First-principles data

r²SCAN predicts that a Zn atom (bonded to 5 O; 3.53 Å from the defect) at an O vacancy (charge +2; the missing O was bonded to 2 In and 1 Ga; nearest metals In at 2.0 Å, Ga at 2.1 Å, Ga at 2.5 Å, In at 2.7 Å and Ga at 3.3 Å) in a-InGaZnO4 cooled at a rate of 3 × 10¹² K/s (remark: such values missed their lab check; a learned potential made the glass) has a QCC C_Q for Zn-67 of 13.2 MHz and a η (EFG) of 0.84.
r²SCAN gives a Zn atom (bonded to 4 O; 3.96 Å from the defect) at interstitial H (charge +1; as a hydroxyl; nearest metals In at 2.7 Å, In at 2.8 Å, Zn at 2.8 Å, Zn at 2.8 Å and Ga at 3.1 Å) in non-crystalline In–Ga–Zn oxide with [In]:[Ga]:[Zn] = 2:1:3 (remark: such values missed their lab check; a learned potential made the glass; includes a lasting rearrangement of the glass) a QCC C_Q for Zn-67 of 17.1 MHz and a η (EFG) of 0.52.
LAK on r²SCAN geometries predicts that a Zn atom (bonded to 3 O and 1 H; to 3 O without the defect; 1.73 Å from the defect) at an O vacancy with one H 2.3 Å away (charge -1; as H on metal; the missing O was bonded to 1 In, 1 Ga and 1 Zn; the metals nearest to the vacant site are Ga at 1.6 Å, In at 1.8 Å, Zn at 2.6 Å, Zn at 2.9 Å and Ga at 3.4 Å) in non-crystalline In–Ga–Zn oxide with [In]:[Ga]:[Zn] = 2:1:1 (remark: such values missed their lab check; a learned potential made the glass; metals trap two of the electrons, and in HSE06 such forms are almost never as stable as charge +1) has a QCC C_Q for Zn-67 of -21.0 MHz.
HSE06 on r²SCAN geometries predicts that a Zn atom (bonded to 4 O; to 5 O without the defect; 2.14 Å from the defect) at an O vacancy (charge 0; the missing O was bonded to 1 Ga and 2 Zn; nearest metals Ga at 1.5 Å, Zn at 1.8 Å, Zn at 2.1 Å, Ga at 2.8 Å and Ga at 3.3 Å) in a-Ga-Zn-O (cation ratio Ga:Zn = 1:1) (remark: such values missed their lab check; a learned potential made the glass) has a QCC C_Q for Zn-67 of 11.9 MHz.
LAK on r²SCAN geometries gives a Zn atom (bonded to 4 O; 2.10 Å from the defect) at an O vacancy (charge +2; the missing O was bonded to 2 In and 1 Zn; nearest metals Zn at 2.1 Å, In at 2.5 Å, In at 2.5 Å, Zn at 2.6 Å and In at 3.4 Å) in a-In-Zn-O (cation ratio In:Zn = 5:1) (remark: such values missed their lab check; a learned potential made the glass) a QCC C_Q for Zn-67 of 22.4 MHz.
LAK on r²SCAN geometries predicts that a Zn atom (bonded to 4 O; 3.23 Å from the defect) at an O vacancy (charge +2; the missing O was bonded to 4 Zn; nearest metals Zn at 2.4 Å, Zn at 2.5 Å, Zn at 2.7 Å, Zn at 2.8 Å and Zn at 3.2 Å) in a-Ga-Zn-O (cation ratio Ga:Zn = 1:2) (remark: such values missed their lab check; a learned potential made the glass) has a QCC C_Q for Zn-67 of 19.1 MHz.
HSE06 on r²SCAN geometries predicts that a Zn atom (bonded to 4 O at 1.84 to 2.09 Å) in amorphous Ga-Zn oxide (Ga:Zn = 2:1) (defect-free, quenched sample 6) (remark: such values missed their lab check; a learned potential made the glass; the sign means little, as η is near 1) has a QCC C_Q for Zn-67 of 29.2 MHz.
HSE06 on r²SCAN geometries gives a Zn atom (bonded to 4 O at 1.95 to 2.03 Å) in amorphous In-Zn oxide (In:Zn = 1:5) (defect-free, quenched sample 6) (remark: such values missed their lab check; a learned potential made the glass) a QCC C_Q for Zn-67 of 13.9 MHz.
r²SCAN gives a Zn atom (bonded to 4 O; 3.70 Å from the defect) at an O vacancy (charge +2; the missing O was bonded to 2 Ga and 2 Zn; nearest metals Zn at 2.1 Å, Ga at 2.5 Å, Zn at 2.5 Å, Ga at 3.3 Å and Ga at 3.3 Å) in amorphous In-Ga-Zn oxide (In:Ga:Zn = 1:3:6) (remark: such values missed their lab check; a learned potential made the glass; includes a lasting rearrangement of the glass) a QCC C_Q for Zn-67 of 14.2 MHz and a η (EFG) of 0.84.
LAK on r²SCAN geometries gives a Zn atom (bonded to 4 O; 3.12 Å from the defect) at an O vacancy holding two H (charge +2; as one H on metal and a hydroxyl; the missing O was bonded to 2 Ga and 1 Zn; nearest metals Ga at 1.7 Å, Zn at 2.1 Å, Ga at 2.9 Å, Ga at 3.1 Å and Zn at 3.3 Å) in non-crystalline In–Ga–Zn oxide with [In]:[Ga]:[Zn] = 1:2:1 (remark: such values missed their lab check; a learned potential made the glass; includes a lasting rearrangement of the glass) a QCC C_Q for Zn-67 of 44.5 MHz.
LAK on r²SCAN geometries predicts that a Zn atom (bonded to 5 O; 3.67 Å from the defect) at interstitial H (charge -1; as H on metal; nearest metals Zn at 1.6 Å, Zn at 1.9 Å, In at 2.2 Å, Zn at 3.0 Å and Zn at 3.1 Å) in a-In-Zn-O (cation ratio In:Zn = 1:3) (remark: such values missed their lab check; a learned potential made the glass; usually not the lowest form at this charge) has a QCC C_Q for Zn-67 of 10.8 MHz.
HSE06 on r²SCAN geometries predicts that a Zn atom (bonded to 4 O; 3.46 Å from the defect) at an O vacancy holding two H (charge 0; as two H on metals; the missing O was bonded to 1 In, 1 Ga and 2 Zn; nearest metals Ga at 1.8 Å, Zn at 2.1 Å, In at 2.4 Å, Zn at 2.6 Å and Ga at 3.3 Å) in amorphous In-Ga-Zn oxide (In:Ga:Zn = 1:1:4) (remark: such values missed their lab check; a learned potential made the glass) has a QCC C_Q for Zn-67 of -20.6 MHz.